{"compound": "HfZrO4", "space_group": "Pc", "system": "W on Hf's site, an ordered alloy", "method": "PBE0", "remark": "some electrons of W_Hf(-4) may be the host's own; some electrons of W_Hf(-6) may be the host's own; W_Hf(-6) may not be converged; the host may rearrange around W_Hf(-6)", "transition level above valence band (-4/-6) [eV]": 5.96}
{"compound": "Ir2CaGe2 (001) surface", "space_group": "I4/mmm", "system": "terminated by half a layer of Ca over Ge", "method": "r2SCAN", "tensile surface stress averaged over directions [N/m]": 0.8}
{"compound": "Ge2Sb2Se5", "space_group": "P-3m1", "system": "antimony vacancy defect", "method": "HSE06", "transition level above valence band (0/-1) [eV]": 0.00, "transition level below conduction band (0/-1) [eV]": 0.46, "transition level above valence band (-1/-2) [eV]": 0.00, "transition level below conduction band (-1/-2) [eV]": 0.46, "transition level above valence band (-2/-3) [eV]": 0.00, "transition level below conduction band (-2/-3) [eV]": 0.46}
{"compound": "Cu2.667Ag0.333AsS4", "space_group": "Pmn2_1", "system": "randomly substituted solid solution", "method": "r2SCAN", "volume [Å³ per atom]": 18.6}
{"compound": "PtFeTi2Sb2", "space_group": "I-42d", "system": "antimony-site carbon", "method": "r2SCAN with HSE06 band edges", "remark": "further charges may be stable", "unpaired electrons (charge +2)": 1, "unpaired electrons (charge +1)": 2, "unpaired electrons (charge -1)": 0.00}
{"compound": "Ga4InCuSe8 (103) surface", "space_group": "P-42m", "system": "terminated by Se over Se and Ga", "method": "r2SCAN+rVV10", "theoretical gap at face [eV]": 0.53}
{"compound": "CuLuSrSe3 (011) surface", "space_group": "Cmcm", "system": "terminated by Cu over Se", "method": "r2SCAN", "filled surface states above valence top [eV]": 0.51, "tensile surface stress averaged over directions [N/m]": 1.0}
{"compound": "Be2GeSiAs4", "space_group": "I-4", "method": "r2SCAN with HSE06 band edges", "p type limit above valence band [eV]": -0.41, "n type limit below conduction band [eV]": -0.03}
{"compound": "In3TlS5 (100) surface", "space_group": "C2/m", "system": "terminated by TlS over In", "method": "r2SCAN", "surface energy [J/m²]": 0.37}
{"compound": "Ge(SeO3)2", "space_group": "Pa-3", "system": "O vacancy, in the growth that favours it most", "method": "r2SCAN with HSE06 band edges", "formation energy with Fermi level at valence band top (charge +2) [eV]": -2.24, "formation energy with Fermi level at valence band top (charge +1) [eV]": -0.82, "formation energy with Fermi level at valence band top (charge 0) [eV]": 1.68, "formation energy with Fermi level at valence band top (charge -1) [eV]": 6.34, "formation energy with Fermi level at valence band top (charge -2) [eV]": 11.10}
{"compound": "TiSe2", "space_group": "R-3m", "method": "r2SCAN+rVV10", "exfoliation energy [meV/Å²]": 19.0, "exfoliation energy [meV/atom]": 69, "exfoliation energy from a better stacking [meV/Å²]": 21.8, "layer states at Fermi level [per eV per atom]": 0.21, "layer band overlap [eV]": 0.24}
{"compound": "D03 Mg3La (100) surface", "system": "terminated by LaMg over 2 Mg and, on the other side, terminated by 2 Mg over LaMg", "method": "r2SCAN", "mean surface energy [J/m²]": 0.92, "mean tensile surface stress averaged over directions [N/m]": 1.3}
{"compound": "ZnMnSiO4", "space_group": "Cmcm", "system": "(110) surface, ending in half a plane of Mn over 3 O, from the bulk band edges", "method": "HSE06", "ionization potential [eV]": 5.08}
{"compound": "Ni2YGe2", "space_group": "I4/mmm", "system": "As at infinite dilution", "method": "r2SCAN", "remark": "it replaces Ge", "heat of solution at saturation [eV]": 0.44, "change of volume [Å³ per solute atom]": -0.7}
{"compound": "perovskite TaSrO2N (110) surface", "space_group": "I4/mcm", "system": "terminated by Sr2O2 over O and, on the other side, terminated by O over Ta2N2", "method": "r2SCAN", "mean surface energy [J/m²]": 1.46, "filled surface states above valence top [eV]": 0.73, "empty surface states below conduction bottom [eV]": 0.27, "mean tensile surface stress averaged over directions [N/m]": 1.8}
{"compound": "TiZrPb2O6 (110) surface", "space_group": "P4mm", "system": "terminated by half a layer of Pb2O2 over ZrTiO4, from the bulk band edges", "method": "r2SCAN", "electron affinity [eV]": 3.01}
{"compound": "AlGa2Ti3 (110) surface", "space_group": "Cmmm", "system": "terminated by Al over Ti", "method": "r2SCAN", "work function [eV]": 4.20}
{"compound": "NiTa4P (001) surface", "space_group": "P4/mcc", "system": "terminated by half a layer of NiP over 4 Ta", "method": "r2SCAN", "surface energy [J/m²]": 2.66}
{"compound": "Ca2Ge3O8", "space_group": "C2/m", "system": "germanium-on-calcium antisite defect, Δμ at the growth limit of lowest defect ΔHf", "method": "r2SCAN with HSE06 band edges", "remark": "further charges may be stable", "formation energy with Fermi level at valence band top (charge +2) [eV]": -3.55, "formation energy with Fermi level at valence band top (charge +1) [eV]": -1.19, "formation energy with Fermi level at valence band top (charge 0) [eV]": 1.35}
{"compound": "PdBaNaH3 (0001) surface", "space_group": "P6_3/mmc", "system": "terminated by half a layer of Na over BaPdH3, from the bulk band edges", "method": "r2SCAN", "electron affinity [eV]": 0.81}
{"compound": "Y2SrS4", "space_group": "Cmcm", "system": "sulfur-site fluorine, 4c lattice site at (0, 0.45, 0.25) in reduced coordinates", "method": "HSE06", "transition level above valence band (+1/0) [eV]": 2.22, "transition level below conduction band (+1/0) [eV]": 0.02}
{"compound": "InP", "system": "defect pair of phosphorus-site carbon and indium-site magnesium", "method": "HSE06", "binding energy (positive if they attract) (C_P(-1) + Mg_In(-1) + h⁺ → C_P–Mg_In(-1)) [eV]": 0.03, "binding energy (positive if they attract) (C_P(-1) + Mg_In(-1) → C_P–Mg_In(-2)) [eV]": -0.41}
{"compound": "type-II clathrate Ge", "space_group": "Fd-3m", "system": "lattice vacancy, Wyckoff site 8a, x = 0.12, y = 0.12, z = 0.12", "method": "r2SCAN with HSE06 band edges", "remark": "In silicon so small a cell misses the pairing of the vacancy's bonds, so +1 comes out stable, which it isn't, and in r2SCAN the levels were 0.4 eV off", "zero phonon line (electron capture at charge +1) [eV]": 0.92, "relaxation energy (electron capture at charge +1) [eV]": 0.29, "mean phonon energy (electron capture at charge +1) [meV]": 11, "lower bound on the Huang Rhys factor (electron capture at charge +1)": 25.7, "classical barrier to nonradiative capture (electron capture at charge +1) [eV]": 0.34, "emission peak if radiative (electron capture at charge +1) [eV]": 0.63}
{"compound": "K4GeSe4", "space_group": "P-43n", "system": "Ge vacancy, site 6c at 0.25 0.5 0", "method": "r2SCAN+rVV10 with HSE06 band edges", "remark": "further charges may be stable", "transition level above valence band (+2/+1) [eV]": 0.48, "transition level below conduction band (+2/+1) [eV]": 2.75, "transition level above valence band (+1/0) [eV]": 1.30, "transition level below conduction band (+1/0) [eV]": 1.93, "transition level above valence band (0/-2) [eV]": 2.13, "transition level below conduction band (0/-2) [eV]": 1.10}
{"compound": "SnGeO3 (110) surface", "space_group": "P2_1/c", "system": "terminated by Sn over 2 O, from the bulk band edges", "method": "r2SCAN+rVV10", "electron affinity [eV]": 2.86}
{"compound": "SiO2", "system": "beryllium interstitial migration, α-quartz, q=+2", "method": "r2SCAN", "remark": "this method missed its lab check", "migration barrier (along [0 0 1]) [eV]": 0.49}
{"compound": "Sr7ZrB6O18", "space_group": "R-3", "system": "zirconium-site aluminum", "method": "r2SCAN with HSE06 band edges", "remark": "further charges may be stable", "transition level above valence band (0/-1) [eV]": 1.70, "transition level below conduction band (0/-1) [eV]": 4.16}
{"compound": "AgCu7 (011) surface", "space_group": "Pmmm", "system": "terminated by half a layer of Cu over Cu, Cu, Cu and Ag", "method": "r2SCAN", "work function [eV]": 4.41}
{"compound": "ZnSe", "space_group": "F-43m", "system": "Ca migration by the vacancy mechanism, zinc-blende, on Zn's site, paired with a vacancy of Zn, charge -2", "method": "r2SCAN", "remark": "The r2SCAN search in 128 sites also met a path whose top is at only about 1.3 eV", "migration barrier (in all three dimensions) [eV]": 1.60, "top of the highest hop in which the guest moves [eV]": 0.25}
{"compound": "AgPO3", "space_group": "P2_1/c", "system": "silver-site calcium, Δμ at the growth limit of lowest defect ΔHf", "method": "r2SCAN with HSE06 band edges", "formation energy with Fermi level in mid gap [eV]": 1.67}
{"compound": "Cd4TeSe2S (110) surface", "space_group": "I-42m", "system": "terminated by Cd2TeS over Cd, from the bulk band edges", "method": "r2SCAN+rVV10", "electron affinity [eV]": 4.81}
{"compound": "Al2InCa5 (001) surface", "space_group": "I4/mcm", "system": "terminated by In over 2 Ca", "method": "r2SCAN", "work function [eV]": 3.82}